Simulation summary

When Mg substituting for Zn (site 2 of 2) in Sr4Pd5Zn3 (P-6m2) (1 in 9) is calculated with OFR2 (remark: doubtful: it includes the strain energy of another functional's geometry), the substitutional energy is 0.35 eV. We ran PBEsol on tungsten incorporated on the antimony sublattice in Bi1 Ca2 O6 Sb1 (R-3, no. 148) (1 out of 4) and found that its computed maximum gap around the Fermi energy is 2.028 eV and its computed energy separation between the highest filled and lowest empty states is 0.000 eV. We ran r²SCAN on a neutral Mg vacancy (site 2 of 3) in Mg3CdZn2S6 (R3m) (48-atom cell) and found that its mean outward relaxation of the nearest neighbours around the defect is 0.113 Å and its maximum change in position of a host atom is 0.190 Å. We ran rVV10 on a 2D sheet of ordered W<sub>0.5</sub>Mo<sub>0.5</sub>STe (Pm, no. 6) (thickness of 3 layers) and found that its cleaving energy is 0.34 J/m^2. When P substituting for S (site 1 of 3) in WMo3S3Se5 (Pm) (1 in 6) is calculated with r2SCAN+D3(BJ), the substitutional energy is 1.80 eV. We ran HSE06 on a (001)-oriented surface of Ir1 Si1 Ta1 (Pnma, no. 62) (14.5 Å thick film) and found that its E<sub>vac</sub> − E<sub>F</sub> is 4.53 eV. We ran r2SCAN+rVV10 on a (11-20)-oriented surface of ordered Zr<sub>0.5</sub>Ti<sub>0.5</sub>NiGe (R3m, no. 160) (4.0 Å thick film) and found that its ionization potential is 4.09 eV. We ran optB88-vdW on the (110) surface of Ti3Fe2Ga (P4/mmm) (6.2 Å film) and found that its computed energy gap is 0.00 eV. When sulfur incorporated on the oxygen sublattice (4-fold site) in Ca2 O4 Pt1 (Cmmm, no. 65) (1 out of 16) is calculated with r²SCAN, the computed maximum gap around the Fermi energy is 1.479 eV and the computed energy separation between the highest filled and lowest empty states is 1.479 eV. When a neutral germanium vacancy defect (site 1 of 2) in Ge3 O8 Ti1 (P2/m, no. 10) (48 atoms/cell) is calculated with HSE06 (remark: doubtful), the net spin magnetisation per cell is 4 Bohr magnetons. We ran PBEsol on SiGe (P21) and found that its mean bond length at the Ge site for 4-fold coordination is 2.460 Å. We ran vdW-DF2 on S3 Sc5 Se2 Si1 (C2/m, no. 12) (remark: doubtful: it includes the strain energy of another functional's geometry) and found that its enthalpy of mixing ΔH<sub>mix</sub> from the C2/m end members Sc<sub>5</sub>SiSe<sub>5</sub> and Sc<sub>5</sub>SiS<sub>5</sub> is 13.46 meV/atom. We ran HSE06 on Fe1 Hf2 V3 (R-3m, no. 166) and found that its D(E) averaged from about 0.4 eV below to about 0.4 eV above E<sub>F</sub> is 0.743 states/eV per atom. When the (110) surface of TiIrZn2 (F-43m) (6.5 Å film) is calculated with PBEsol (remark: doubtful: the cell's symmetry or starting geometry may have kept it from a lower structure), the E<sub>surf</sub> is 1.77 J/m^2. We ran r2SCAN+SOC on a (110)-oriented surface of Ge1 La1 Rh1 (I4<sub>1</sub>md, no. 109) (6.1 Å thick film) (remark: doubtful: it includes the strain energy of another functional's geometry) and found that its E<sub>surf</sub> is 1.01 J/m^2. When Ag1 Au4 Ni1 (P4/mmm, no. 123) is calculated with PBEsol, the D(E) averaged from about 0.2 eV below to about 0.2 eV above E<sub>F</sub> is 0.474 states/eV per atom, the Hill shear modulus is 35.29 GPa, the polycrystalline Young's modulus (Hill) is 98.97 GPa, the elastic tensor component C<sub>11</sub> is 209.2 GPa, the elastic tensor component C<sub>12</sub> is 136.2 GPa and the elastic tensor component C<sub>13</sub> is 160.9 GPa. When a neutral Sc vacancy (site 2 of 4) in YScN2 (R3m) (48-atom cell) is calculated with r2SCANh, the computed maximum gap around the Fermi energy is 0.775 eV, the computed energy separation between the highest filled and lowest empty states is 0.000 eV and the maximum site-projected spin moment is 0.169 Bohr magnetons. We ran PBEsol on ordered Ba<sub>0.5</sub>Sr<sub>1.5</sub>NiH<sub>4</sub> (Amm2, no. 38) and found that its atomic volume is 14.4 Å³ per atom. We ran PBEsol on Mo substituting for Ti in Ti6Co7Al16 (Fm-3m) (1 in 6) and found that its substitutional energy is 0.36 eV. When Cr substituting for B in BN (F-43m) (1 in 27) is calculated with PBEsol+DMFT, the maximum long-time d-shell magnetic moment in the paramagnetic phase is 2.764 Bohr magnetons and the largest instantaneous d-shell magnetic moment is 2.988 Bohr magnetons. When a (010)-oriented surface of Ag1 Cs2 Cu1 O4 (Amm2, no. 38) (13.0 Å thick film) is calculated with HSE06, the E<sub>surf</sub> is 0.17 J/m^2. When manganese incorporated on the magnesium sublattice in Mg1 Pd1 Y1 (P-62m, no. 189) (1 out of 9) is calculated with r2SCAN+rVV10, the D(E) averaged from about 0.4 eV below to about 0.4 eV above E<sub>F</sub> is 0.724 states/eV per atom, the spin polarisation near the Fermi level is -2.89 %, the net spin magnetisation per cell is 4.335 Bohr magnetons and the maximum site-projected spin moment is 4.306 Bohr magnetons. When indium incorporated on the tin sublattice in Ca1 Cu1 Sn1 (Pnma, no. 62) (1 out of 8) is calculated with HSE06, the D(E) averaged from about 0.4 eV below to about 0.4 eV above E<sub>F</sub> is 0.342 states/eV per atom. When a neutral nitrogen vacancy defect (next to 4 Hf, 1 Nb and 1 V) in Hf2 N4 Nb1 V1 (Cm, no. 8) (32 atoms/cell) is calculated with r2SCAN+SOC, the D(E) averaged from about 0.4 eV below to about 0.4 eV above E<sub>F</sub> is 0.290 states/eV per atom.